Formula & Symmetry & Functional & Electrons per atom (filled shells, Ag 4d) & Band centre from the Fermi level (filled shells, Ag 4d) [eV] & Electrons per atom (filled shells, Mn 3d) & Band centre from the Fermi level (filled shells, Mn 3d) [eV] & Electrons per atom (filled shells, F 2p) & Band centre from the Fermi level (filled shells, F 2p) [eV] \\
\hline
Ag7MnF12 & P-1 & r2SCAN+U & 9.8 & -1.60 & 4.6 & -5.71 & 5.6 & -4.29 \\